## CoNi3Ge2Si2 (Pm)
DFT (LDA) results
density of states within about 0.2 eV of the Fermi level: 0.310 states/eV per atom

## ScRhInAl4 (P4/mmm, no. 123)
DFT (LDA) results
density of states within about 0.2 eV of the Fermi level: 0.285 states/eV per atom

## TiCo4Ir (F-43m, no. 216)
revTPSS results
remark: doubtful
density of states within about 0.2 eV of the Fermi level: 1.131 states/eV per atom
spin polarisation near the Fermi level: -54.95 %
largest spin moment on one atom: 1.574 μB

## VTiTaC3 (Imm2, no. 44)
DFT-PBEsol results
density of states within about 0.2 eV of the Fermi level: 0.382 states/eV per atom

## Zr4RuAu (P4/mmm, no. 123)
AM05 results
density of states within about 0.2 eV of the Fermi level: 0.626 states/eV per atom

## Nd2MnReGa2 (P-4m2, no. 115)
DFT-PBEsol results
density of states within about 0.2 eV of the Fermi level: 2.217 states/eV per atom
spin polarisation near the Fermi level: 61.70 %
largest spin moment on one atom: 2.998 μB

## ScAuNiGa (P6_3mc, no. 186)
DFT (LDA) results
density of states within about 0.2 eV of the Fermi level: 0.508 states/eV per atom

## O (I4/mmm, no. 139), at 4 GPa, started as Fmmm
r²SCAN+rVV10 results
remark: doubtful: the cell's symmetry or starting geometry may have kept it from a lower structure
density of states within about 0.2 eV of the Fermi level: 0.349 states/eV per atom
mean Fermi velocity: 6.093 10⁵ m/s
enthalpy relative to the I4/mmm structure: 0.000 meV/atom